CoSi2 (Fm-3m), Ar trapped at a vacancy of Co, Ar next to 8 Si by r²SCAN → Bader charge of Ar -0.22 e, Bader volume of Ar 17.0 Å³
titanium nitride (Ti2N) (P42/mnm), Ar at a vacancy trap on the N sublattice, Ar at a site neighboring 6 Ti by r²SCAN → Bader charge of Ar -0.90 e, Bader volume of Ar 15.0 Å³
amorphous Sc2O3, one Ar atom, at one cell's bottleneck, in a ring of 4 Sc and 4 O atoms, centred 1.98 Å from the nearest atom of the undisturbed glass, closest contact Ar to O 2.38 Å, at the transition state by r²SCAN+rVV10 (remark: a learned potential made the glass; bonds of the glass change; a lower path may be missing) → Bader charge of Ar -0.06 e, largest displacement of an atom of the glass 0.90 Å, strain energy of the glass 2.31 eV, strain energy that stays once the gas is removed 0.15 eV